Computed values

Formula, Symmetry, Case, Theory, Remark, Result
Ga7Al3, C2/m, "(110) surface, 15.3 Å film", r2SCAN+D4, -, density of states within about 0.2 eV of the Fermi level 0.389 states/eV per atom
NbSiC2, "Pmn2_1, No. 31", -, r2SCAN meta-GGA, -, formation energy 0.0 eV/atom
LaAg2Zn2(100) surface, "I4/mmm, No. 139", t_film = 6.4 Å, HSE06 hybrid DFT, -, calculated band gap 0.0 eV
Pd6SiSb2(10-10) surface, "P-62m, No. 189", t_film = 18.1 Å, r2SCAN+SOC, doubtful: it includes the strain energy of another functional's geometry, surface energy 0.8 J/m2